We ran HSE06 on r2SCAN geometries on an O atom (bonded to 1 In and 2 Ga; 3.84 Å from the defect) at interstitial H (charge +1; as a hydroxyl; nearest metals Zn at 2.6 Å, Ga at 2.6 Å, Zn at 2.7 Å, In at 2.8 Å and In at 3.2 Å) in non-crystalline InGaZnO4 formed by cooling at 3 kelvin per picosecond (remark: such values missed their lab check; a learned potential made the glass; includes a lasting rearrangement of the glass) and found that its ¹⁷O quadrupolar coupling constant C_Q is 6.02 MHz.